Calculated properties

An O atom (bonded to 2 In and 1 Ga; 3.92 Å from the defect) at interstitial H (charge -1; as H on metal; nearest metals In at 1.9 Å, In at 2.0 Å, Zn at 2.5 Å, Ga at 2.7 Å and Zn at 3.1 Å) in amorphous In-Ga-Zn oxide (In:Ga:Zn = 2:2:1) was studied in HSE06 on r²SCAN geometries (remark: such values missed their lab check; a learned potential made the glass; usually not the lowest form at this charge; includes a lasting rearrangement of the glass), where its quadrupole coupling C_Q of ¹⁷O equals 4.49 MHz.
A missing oxygen atom in zirconium silicate (ZrSiO₄) (I4₁/amd, No. 141) (charge 0) was studied in r2SCAN (remark: the vacancy's electrons may be shared out unevenly), where its Bader charge of O (mean over 2 atoms 3.1 Å from the defect's centre) equals -1.48 e, its Bader charge of Si (one atom 3.3 Å from the defect's centre) equals 3.19 e, its Bader charge of O (mean over 2 atoms 3.4 Å from the defect's centre) equals -1.49 e and its Bader charge of Si (one atom 4.0 Å from the defect's centre) equals 3.18 e.
gaseous La(SiH3)3 (name: tris(silyl)lanthanum) was studied in ωB97X-D3(BJ), where its zero-point energy equals 1.871 eV.
Within r²SCAN molecular dynamics, the recoil ejection of SiH2 from the surface of Si(111), with one H on each top Si atom, then modified (added HCl: 1.7 per nm²) (kick along the outward normal to the group SiH2 as a whole, which has 2 Si-Si bonds to the surface and whose Si lies 0.93 Å below the highest atom, 1.15 nm² cell at 0 K) (remark: not checked against measurements) is found to have an outward kinetic energy left to the SiH2 once it has escaped (estimated after a recoil of 6.658 eV) of 0.45 eV and an outward kinetic energy left to the SiH2 once it has escaped (estimated after a recoil of 7.294 eV) of 1.06 eV.
Within ωB97M-V/SMD//B3LYP-D4 with no outer waters, the aqueous conversion of [Cu(NO3)(OH)(H2O)3] (square pyramidal, doublet, ligand bound by 1 O) to [Cu(NO3)(OH)(H2O)4] (octahedral, doublet, ligand bound by 1 O) (balanced by liquid water; ligand, in any protonation state: nitrate) (remark: not checked against measurements) is found to have a standard Gibbs energy change at 25 °C of 10.6 kJ/mol.
Within r²SCAN-D4//ωB97X-D3(BJ), the gas-phase dissociative ionization e⁻ + Zr(MeCp)2Me(OMe) → Zr(MeCp)Me(OMe)⁺ + MeCp + 2 e⁻ (remark: not checked against measurements) is found to have a thermochemical threshold energy at 0 K of 9.41 eV.
an adlayer of C2H5 on Al-terminated θ-CuAl2(001) (1.46 nm² cell) was studied in rev-vdW-DF2 (remark: not checked against measurements; the surface itself rearranges), where its mean formation energy per adsorbate (4.1 per nm², against CH4(g) and H2(g)) equals 0.83 eV, its mean formation energy per adsorbate (4.8 per nm², against CH4(g) and H2(g)) equals 0.85 eV, its mean formation energy per adsorbate (5.5 per nm², against CH4(g) and H2(g)) equals 0.89 eV, its mean formation energy per adsorbate (6.2 per nm², against CH4(g) and H2(g)) equals 0.98 eV, its mean formation energy per adsorbate (8.2 per nm², against CH4(g) and H2(g)) equals 1.26 eV and its mean formation energy per adsorbate (8.9 per nm², against CH4(g) and H2(g)) equals 1.44 eV.
a pair of neutral Zn and Sn atoms in vacuum (lowest electronic state found, positive if the Sn end is positive) was studied in scalar-relativistic r²SCAN, where its dipole moment (0.7 Å apart) equals -1.58 D, its dipole moment (0.8 Å apart) equals -0.62 D, its dipole moment (0.9 Å apart) equals -0.59 D, its dipole moment (1 Å apart) equals -0.17 D, its dipole moment (1.1 Å apart) equals 0.02 D and its dipole moment (1.2 Å apart) equals 0.32 D.
Ni on Al's site in In3AlAs4 (P-43m) (an ordered alloy, in the growth that favours it most, with chemical potentials relative to the elements of -0.38 eV for Ni and -0.96 eV for Al) was studied in r²SCAN+rVV10 with HSE06 band edges (remark: not converged with the cell's size; not checked against measurements), where its formation energy with Fermi level at valence band top (charge +1) equals 1.80 eV.
Within ωB97M-V//ωB97X-D3(BJ), gaseous IrCl(PF3)⁻ (anion of: chloro(trifluorophosphine)iridium) is found to have a ground-state spin multiplicity of 2.
Within r²SCAN+rVV10, the reaction B-O + H2 → B-H + H-O of one molecule with one B-O bond in BPSG dielectric containing three boron and two phosphorus atoms per 14 silicon atoms (represented by Si₂₈B₆P₄O₇₅) (at one 1.35 Å bond picked for a low transition state, with the attacked B bonded to 3 O, and the leaving O to 1 B and 1 Si at an angle of 134° to the bond) (remark: the glass is a bond-switching model; the highest of 2 saddles; the attacked bond doesn't fully break) is found to have a calculated gap of the cell at Γ (at the transition state) of 5.67 eV.
Al3 Ni5 (Cmmm, No. 65) (r2SCAN structure, axes c < a < b) was studied in LAK, where its ballistic conductance per area (across the (001) plane) equals 0.631 ×10¹⁵ S/m², its ballistic conductance per area (across the (100) plane) equals 0.677 ×10¹⁵ S/m², its ballistic conductance per area (across the (010) plane) equals 0.423 ×10¹⁵ S/m², its ballistic conductance per area (across the (110) plane) equals 0.578 ×10¹⁵ S/m², its ballistic conductance per area (across the (101) plane) equals 0.632 ×10¹⁵ S/m² and its ballistic conductance per area (across the (011) plane) equals 0.603 ×10¹⁵ S/m².
Within r2SCAN, a Ga atom (bonded to 4 O at 1.80 to 1.89 Å) in amorphous phase of InGaZnO₄ (270 K/ps quench) (defect-free, quenched sample 6) (remark: such values missed their lab check; a learned potential made the glass) is found to have a quadrupole coupling C_Q of ⁷¹Ga of 21.0 MHz and a field-gradient asymmetry η of 0.63.
Within DD-PBE0 on HSE06 geometries, a missing hafnium atom in HZO (HfZrO₄) (Pc, No. 7) (polar orthorhombic phase, Hf and Zr in alternate (001) planes, charge -1, spin 1/2, about C1 symmetry, nucleus: Zr with 7 O at 2.05 to 2.33 Å, 4.18 Å from the atom with the most spin) (remark: the state is in doubt; the isotropic part lacks core polarization) is found to have an axial ⁹¹Zr hyperfine coupling b (A∥ = a + 2b) of -0.18 MHz.
Within rev-vdW-DF2//r²SCAN+rVV10, N₂ adsorbed on fluorinated monoclinic HfO₂(001) with 7.6 bridging F per nm² (coverage 0.95 per nm², intact) (remark: not checked against measurements; one of several forms of this termination; the surface is metastable, as it has a lower form) is found to have an adsorption energy (negative if bound) of -0.32 eV.
the aqueous SiH(SiH₃)₂-H + HF₂⁻ reaction (Si-H cleavage, Si cluster model) (3 further explicit waters, etchant at 1 mol/L, associative path) was studied in r²SCAN-D4/SMD//B3LYP-D4 (remark: this method missed its lab check), where its Gibbs energy of the reactant complex relative to the separated reactants (25 °C) equals 29.4 kJ/mol, its Gibbs energy of the first transition state relative to the separated reactants (Si-F forms and 2 H transfers, 25 °C) equals 65.6 kJ/mol, its Gibbs energy of the intermediate relative to the separated reactants (adduct, 25 °C) equals 60.7 kJ/mol, its Gibbs energy of the second transition state relative to the separated reactants (Si-H breaks and H transfer, 25 °C) equals 67.4 kJ/mol and its Gibbs energy of the product complex relative to the separated reactants (25 °C) equals -37.8 kJ/mol.
a pair of neutral C and Rh atoms in vacuum (lowest electronic state found, positive if the Rh end is positive) was studied in scalar-relativistic r²SCAN, where its dipole moment (1 Å apart) equals -1.21 D, its dipole moment (1.1 Å apart) equals -0.74 D, its dipole moment (1.2 Å apart) equals -0.25 D, its dipole moment (1.3 Å apart) equals 0.24 D and its dipole moment (1.4 Å apart) equals 0.71 D.
Within r²SCAN with a full core hole, an O atom (neighbours Ga at 1.88 Å (which has 5 O), Zn at 1.92 Å (4 O), In at 2.10 Å (5 O)) in In-Ga-Zn oxide (amorphous, 1:1:2 metal atomic ratio) (defect-free, quenched sample 1, 1 eV broadening, energy scale calibrated to ZnO's measured peak) (remark: such values missed their lab check; a learned potential made the glass) is found to have an onset of the O K-edge absorption (where the cross-section reaches 0.25 Mb) of 531.68 eV, a centroid of the O K-edge absorption (over 528 to 548 eV) of 538.95 eV, a peak energy of the O K-edge absorption (1st of 4 peaks) of 533.2 eV, a peak energy of the O K-edge absorption (2nd of 4 peaks) of 535.8 eV, a peak energy of the O K-edge absorption (3rd of 4 peaks) of 539.8 eV and a peak energy of the O K-edge absorption (4th of 4 peaks) of 544.1 eV.
The reaction HfCp(NMe2)3 → Hf(C5H5)(NMe2)2* + NMe2* (HfCp(NMe2)3 = (cyclopentadienyl)tris(dimethylamido)hafnium) at a full inhibitor layer of butanal (bound by butanal → C4H7O* + ½ H2; 3.8 per nm²) on clean (0001) facet of Ru (1.57 nm² cell) was studied in r²SCAN+rVV10 (remark: an unconfirmed saddle), where its Bader charge of the reacting Ru atom at the transition state equals 0.23 e, its Bader charge of the reacting Hf atom at the transition state equals 2.25 e and its Bader charge of the reacting N atom at the transition state equals -1.06 e.
Substitutional Mo on the Pt site at the maximum of the generalized stacking fault energy (GSFE) curve for 1/6[11-2] slip on the (111) plane in platinum (Pt) (Fm-3m, No. 225) was studied in PBEsol on r²SCAN geometries (remark: not checked against measurements; the reference site may not be converged), where its segregation energy (on the site nearest the fault plane, negative if bound) equals -0.039 eV and its segregation energy (on the lowest site near the fault, negative if bound) equals -0.043 eV.
perovskite SrHfO₃:Nb,N (1 Nb_Hf + 1 N_O per 8 f.u.) (lowest arrangement found, stress-free, space group P1, pseudocubic axes a ≤ b ≤ c) was studied in LDA (remark: not checked against measurements; includes local shifts around the defects), where its mean polar displacement of Hf along a equals 0.003 Å, its mean polar displacement of Hf along b equals 0.002 Å and its mean polar displacement of Hf along c equals 0.012 Å.
A C atom (in C6H19HfN4; bonded to 3 H and N; one of 2 alike) of the adsorbed product of the step O-Hf(NEtMe)3* + N2H4 → O-Hf(NEtMe)2(NHNH2)* + HNEtMe (earlier: Hf(NEtMe)4 binds at O-H and loses NEtMe as HNEtMe) on (101) face of alpha-cristobalite SiO₂ carrying 4.9 hydroxyls per square nanometre as single silanols (coverage 0.61 per nm²) was studied in PBEsol ΔSCF on r²SCAN+rVV10 geometries (remark: its lab check passed, but had no case like this; the product may have lower forms), where its core-level C 1s binding energy (from the vacuum level of the adsorbate-free surface, calibrated to one measured line) equals 290.85 eV.
Within vdW-DF2, MoF₆ on the 0.5 ML threefold-O (2×1) precovered Mo(110) surface (coverage 0.89 per nm², reacted: split into MoF4 (on Mo and O) and 2 × F (on Mo), 2 Mo-F bonds opened) (remark: not checked against measurements; other products may be lower) is found to have a reactive adsorption energy from the gas (negative if exothermic) of -2.19 eV.
Within RPBE + harmonic transition-state theory on rescaled rev-vdW-DF2 geometries and vibrations, inward transport of atomic nitrogen at the silicon-terminated (111) facet of TiSi₂ in the C54 structure (axes a < b < c, 1.5 N atoms/nm², from its most stable site on the surface to that up to 2.15 Å deep) (remark: not checked against measurements; the clean surface is partly reconstructed) is found to have a log10 of the rate constant in s⁻¹ (200 °C) of 0.7, a log10 of the rate constant in s⁻¹ (300 °C) of 2.9 and a log10 of the rate constant in s⁻¹ (400 °C) of 4.4.
Within transition-state theory on ωB97M-V//r²SCAN+rVV10, the reaction Mo(CO)6 → MoC6O6(NH2)* (in which the surface's Si-N bond parts, with what it took from the surface in brackets) at a full inhibitor layer of pivalic acid (bound by tBuCOOH + NH2* → C5H9O2* + NH3; 3.4 per nm²), less one molecule per cell, on amorphous Si₃N₄ film surface with NH₂ and NH site densities of 4.3 and 4.3 nm⁻², respectively (1.16 nm² cell, gas at 10 Pa) (remark: not checked against measurements; its edge-sharing tetrahedra may be unusually reactive; one patch of a glass that a learned potential made; the slab has a lower form; with estimated vibrations) is found to have a log10 of the rate constant of the reaction from the adsorbed state in s⁻¹ (250 °C) of -12.3.
Within RPBE on r²SCAN geometries, a substitutional lanthanum impurity at the aluminum site in titanium trialuminide (TiAl₃) (I4/mmm, No. 139) (the lowest of the inequivalent sites, rich limits set by the pure elements or spontaneous vacancies, ignoring other compounds) (remark: not checked against measurements) is found to have a solution energy (Ti-rich, La from bulk La) of 1.77 eV and a solution energy (Al-rich, La from bulk La) of 2.29 eV.
Interstitial Ta in In4AsP3 (P-43m) (an ordered alloy) was studied in r²SCAN+rVV10 with HSE06 band edges + a hydrogenic model with r²SCAN's band mass (remark: a lower state may be missing; spin-orbit coupling matters here, and is left out; less sure for a partly filled d or f shell), where its transition level above valence band (+1/0) equals 1.14 eV and its transition level below conduction band (+1/0) equals 0.01 eV.
an O vacancy with added N near the interface of amorphous Al2O3 on amorphous InGaZn4O7 (0.2 Å into the amorphous Al2O3 from interface 1) was studied in HISS (remark: one site in one model; a nearby site is lower; a lower state of another sort isn't counted; not checked against measurements), where its binding energy (positive if bound) relative to a free N atom (charge +1 before and after) equals 3.70 eV.
the reaction Ni(iPr-amd)2(g) + Si2H6(g) → NiSi2(s) + 2 CH3CH(CH3)NC(CH3)NC(CH3)CH3(g) + 4 H2(g) (iPr-amd: N,N'-diisopropylacetamidinate) was studied in r²SCAN+rVV10//rev-vdW-DF2 (remark: this method missed its lab check, putting depositions too far uphill), where its electronic reaction energy equals -0.51 eV, its reaction free energy with each gas at 1 bar (200 °C) equals -3.52 eV, its reaction free energy with each gas at 1 bar (300 °C) equals -4.06 eV and its reaction free energy with each gas at 1 bar (400 °C) equals -4.60 eV.
Within PBE0-D3(BJ), the gas-phase reaction MoCl4(NMe2) → MoCl3(NMe2) + Cl is found to have a bond dissociation enthalpy at 298 K of 227.9 kJ/mol and a reaction entropy at 298 K and 1 bar of 133 J/(mol K).
Reacted Cl2 (split into 2 × Cl (on Cu)) on uncovered (111) face of copper (coverage 1.14 per nm²) was studied in r²SCAN on r²SCAN+rVV10 geometries (remark: other products may be lower), where its work function with the adsorbate equals 5.04 eV.
the reactant complex of the gas-phase reaction Zr(N(CH3)2)4 + SiH(NH2)3 → ZrH(N(CH3)2)3 + Si(NH2)3(N(CH3)2) (singlet; second reactant: a molecular model of a hydride on nitride; surface modeled: silicon nitride) was studied in ωB97X-D3(BJ), where its entropy at 298 K and 1 bar relative to the separated reactants equals -196.6 J/(mol K), its Zr-N distance (additional bond between the two reactants) equals 2.54 Å, its Zr-N Mayer bond order (additional bond between the two reactants) equals 0.29 and its total Hirshfeld charge on the first reactant's atoms equals -0.15 e.